Computed values

According to PET-OMat-S (machine-learned potential), La3Ni4InGa (Cm) has an energy of formation of -0.44 eV per atom.

At the PET-MAD-S 1.6 (machine-learned potential) level, a neutral Y vacancy defect (Vac_Y) in N3 Sc2 Y1 (P-3m1, #164) (pure-element reservoirs, 24-atom supercell) shows a defect formation energy of 8.23 eV.

According to PBEsol, Co1 Fe2 N1 Sn1 (P4/mmm, #123) has a lattice constant a of 3.804 Å and a lattice constant c of 3.814 Å.

At the rev-vdW-DF2 level, Pt3 Sc1 Ti3 Y2 (Amm2, #38) (remark: doubtful: it includes the strain energy of another functional's geometry) shows an energy of formation of -0.85 eV per atom.